We ran r2SCAN on r2SCAN+rVV10 geometries on intact adsorbed hexafluoroacetylacetone (enol) on hydroxyl-terminated monoclinic HfO2 (-111) (terminal OH: 2.3 nm⁻², bridging OH: 2.3 nm⁻², H2O: 2.3 nm⁻²) (coverage 0.76 × 10¹⁴ cm⁻²) (remark: at best metastable, as a reacted form is lower; a bond of the surface opens) and found that its E_vac(with adsorbate) − E_vac(without adsorbate) is 0.54 eV.
We ran r2SCAN on r2SCAN+rVV10 geometries on reacted EtSH (split into C2H5S (on Al) and H (on O)) on hydroxylated α-Al2O3(1-102) surface with 4.1 terminal and 4.1 bridging OH groups per nm² (coverage 0.82 × 10¹⁴ cm⁻²) (remark: other products may be lower) and found that its E_vac(with adsorbate) − E_vac(without adsorbate) is -0.15 eV.
We ran r2SCAN on r2SCAN+rVV10 geometries on intact adsorbed GaMe3 on Si(100)-(2×1) with every dimer capped by one NH2 and one H, the NH2 groups aligned on one side of the row (coverage 0.85 × 10¹⁴ cm⁻²) and found that its E_vac(with adsorbate) − E_vac(without adsorbate) is 0.62 eV.
We ran r2SCAN on r2SCAN+rVV10 geometries on reacted SiH3(NiPr2) (split into C6H16NSi (on Ga and N) and H (on Ga)) on clean GaN(10-10) (coverage 1.01 × 10¹⁴ cm⁻²) (remark: other products may be lower) and found that its E_vac(with adsorbate) − E_vac(without adsorbate) is -1.16 eV.
When intact adsorbed GaCl3 on (101) surface of α-cristobalite SiO2 bearing 2.4 trimethylsiloxy and 2.4 OH groups per square nanometer (coverage 0.61 × 10¹⁴ cm⁻²) is calculated with r2SCAN on r2SCAN+rVV10 geometries (remark: one of several forms of this termination), the E_vac(with adsorbate) − E_vac(without adsorbate) is 0.49 eV.
When adsorbed Pt(MeCp)Me3 (with a ligand detached from its metal) on clean AlN(10-10) (coverage 1.08 × 10¹⁴ cm⁻²) is calculated with r2SCAN on r2SCAN+rVV10 geometries (remark: partly dissociated, with a bond stretched by over 18%), the E_vac(with adsorbate) − E_vac(without adsorbate) is -0.65 eV.